a shorted capacitor of polar (Pca21) Hf0.5Zr0.5O2 (111) between Ir(111) electrodes, 6 cation planes thick, ordered alloy, fcc Ir strained to fit the film, abrupt single-domain model, polarization counted from cubic fluorite, with 1 O added for each outermost cation at its top interface, polarized away from the top interface | r2SCAN+rVV10 (remark: not checked against measurements; includes any change in the interface's reconstruction) | energy of the oxidized interface relative to the stoichiometric one (uncorrected, referenced to O2 at 0 K): -1.04 eV per O added
a shorted capacitor of polar (Pca21) HfO2 (111) between Ru(0001) electrodes, 6 cation planes thick, hcp Ru strained to fit the film, abrupt single-domain model, polarization counted from cubic fluorite, with 1/2 O added for each outermost cation at its top interface, polarized away from the top interface | r2SCAN+rVV10 (remark: not checked against measurements; includes any change in the interface's reconstruction) | energy of the oxidized interface relative to the stoichiometric one (uncorrected, referenced to O2 at 0 K): -2.63 eV per O added
a shorted capacitor of polar (Pca21) Hf0.5Zr0.5O2 (001) between N-ended TiN(111) electrodes, 8 cation planes thick, ordered alloy, rock-salt TiN strained to fit the film, abrupt single-domain model, polarization counted from cubic fluorite, with 1/2 O added for each outermost cation at its top interface, polarized away from the top interface | r2SCAN+rVV10 (remark: not checked against measurements; an electrode reconstructed; an electrode reconstructed in the reference capacitor; includes any change in the interface's reconstruction) | energy of the oxidized interface relative to the stoichiometric one (uncorrected, referenced to O2 at 0 K): -3.95 eV per O added
a shorted capacitor of wurtzite Al0.67Sc0.33N (0001) between Ti-ended TiN(111) electrodes, 8 cation planes thick, ordered alloy with zigzag chains of the rarer cation, rock-salt TiN strained to fit the film, single domain, with 1/3 O added for each outermost cation at its top interface, polarized away from the top interface | r2SCAN+rVV10 (remark: not checked against measurements; the electrode is strained by up to 5.6%; an interface reacted; includes any change in the interface's reconstruction) | energy of the oxidized interface relative to the stoichiometric one (uncorrected, referenced to O2 at 0 K): -4.42 eV per O added
short-circuited W(110)/HfO2(001)/W(110) capacitor with a polar Pca2_1 film, 8 cation planes thick, bcc W strained to fit the film, abrupt single-domain model, polarization counted from cubic fluorite, with 1 O added for each outermost cation at its top interface, polarized toward the top interface | LDA on r2SCAN+rVV10 geometries (remark: not checked against measurements; includes any change in the interface's reconstruction) | energy of the oxidized interface relative to the stoichiometric one (uncorrected, referenced to O2 at 0 K): -4.36 eV per O added
wurtzite Al0.67Sc0.33N(0001) capacitor with short-circuited Mo(110) electrodes, 8 cation planes thick, ordered alloy with zigzag chains of the rarer cation, bcc Mo strained to fit the film, single domain, with 1/3 O added for each outermost cation at its top interface, polarized toward the top interface | PBEsol on r2SCAN+rVV10 geometries (remark: not checked against measurements; an interface reacted; includes any change in the interface's reconstruction) | energy of the oxidized interface relative to the stoichiometric one (uncorrected, referenced to O2 at 0 K): -4.30 eV per O added